First-principles data

HSE06 gives rhombohedral intermetallic Ta5W2 (R-3m) a computed electronic band gap of 0.00 eV.
HSE06 gives orthorhombic intermetallic Zn4Al (Cmmm) (at the lattice parameters of Au4Al) a computed electronic band gap of 0.00 eV.
AM05 gives orthorhombic intermetallic La6Cu3Ni (Amm2) (uniaxial strain ε = +0.5% along [010]) a computed electronic band gap of 0.00 eV.
DD-r²SCANH predicts that tetragonal K2CdGeO4 (I-4) has a computed electronic band gap of 5.78 eV.
Measurements on CuAlS2 (I-42d) find a band gap of 3.5 eV (chalcopyrite, direct). HSE06 predicts that chalcopyrite CuAlS2 (I-42d) has a computed electronic band gap of 3.15 eV.
HSE06 predicts that hexagonal gadolinium copper oxide (GdCuO2) (P6_3/mmc) (-2% (0001) biaxial strain) has a computed electronic band gap of 3.87 eV.
PBE0 predicts that rhombohedral As2S2Te (R3m) has a computed electronic band gap of 1.80 eV.
WC gives cubic intermetallic TiRh2Al (Fm-3m) a computed electronic band gap of 0.00 eV.
PBEsol0 gives Ag2Sc2S3Se (C2) (-1% biaxial strain in the (001) plane) a computed electronic band gap of 3.31 eV.
SOGGA11-X predicts that orthorhombic EuMnSbF (Pmmn) has a computed electronic band gap of 2.87 eV.
RS-DDH predicts that AgCuGa2O4 (P-6m2) has a computed electronic band gap of 1.93 eV.
HSE06 gives monoclinic Ba3Sr3As2PBr3 (Cm) a computed electronic band gap of 2.05 eV.
GW (G0W0@PBEsol) predicts that hexagonal lithium phosphide has a computed electronic band gap of 1.46 eV.
PBEsol gives cubic ordered Sn0.125Si0.875C (F-43m) a computed electronic band gap of 1.33 eV.
OFR2 predicts that monoclinic intermetallic AgSn (P2/m) has a computed electronic band gap of 0.00 eV.
WC gives rhombohedral ordered Ti0.5Hf0.5C (R-3m) (at the lattice parameters of TiVC2) a computed electronic band gap of 0.00 eV.